Calculated properties

In5Ga3As8 [R3], Pb substituting for Ga, 1 in 6
functional: r2SCAN meta-GGA
calculated widest gap near the Fermi level: 0.334 eV
calculated gap between filled and empty levels: 0.000 eV

Cd4Rb2Cs2SbAs3 [I4mm, No. 107]
functional: MACE-MPA-0 (machine-learned potential)
volume: 34.1 Å³/atom

VW5N6 [P-6m2], O substituting for N (site 1 of 3), 1 in 24
functional: r2SCAN meta-GGA
density of states within about 0.4 eV of the Fermi level: 0.452 states/eV per atom

PdRbCsSe2 [C2/m, No. 12]
functional: DFT (PBEsol)
electron effective mass: 0.74 m_e